Simulation summary

trigonal AlGaP₂(11-20) in P3m1, d_slab = 9.6 Å by LDA → ionization energy 5.79 eV
tetragonal Na₃Cl₂Br(110) in I4/mmm, d_slab = 8.6 Å by PBEsol → ionization energy 6.52 eV
monoclinic Ge₂SeTe in P2₁/m, sheet, layer number N = 1 by rev-vdW-DF2 → ionization energy 4.47 eV
rhombohedral Si₂GeSn(11-20) in R3m, H-terminated 4.1 Å slab by MS2 → ionization energy 5.27 eV